1. amorphous AlF3, reaction Al(NH3)* + 3 F* → Al vacancy + AlF3(NH3)(g) at a top Al atom (originally bonded to 5 F), 1.39 nm² cell: HSE06-D3(BJ)//r2SCAN+rVV10 (remark: not checked against measurements; a state may be metastable; one site of one small amorphous model) desorption energy of the etching product 3.47 eV